At the PBEsol on HSE06+D3(BJ) geometries level, an S vacancy with added 2 F (charge -1; spin moment 1 μB; 0.7 Å into the monolayer MoS2 from the interface; nearest its centre are F at 1.6 Å, S at 2.0 Å and O at 2.1 Å) in a stack of amorphous SiO2 on monolayer MoS2 (remark: atoms' shifts narrowly missed their lab check; one small model of the interface; includes a wider rearrangement of the stack; atoms move off their sites) shows a change in initial-state S 2p binding energy caused by the defect at one atom 2.0 Å from its centre of -0.28 eV, a change in initial-state O 1s binding energy caused by the defect at one atom 2.1 Å from its centre of -1.51 eV, a change in initial-state Mo 3d binding energy caused by the defect at one atom 2.6 Å from its centre of -0.06 eV, a change in initial-state S 2p binding energy caused by the defect at one atom 2.8 Å from its centre of -0.30 eV, a change in initial-state O 1s binding energy caused by the defect at one atom 2.8 Å from its centre of -0.76 eV and a change in initial-state S 2p binding energy caused by the defect at one atom 2.9 Å from its centre of -0.30 eV.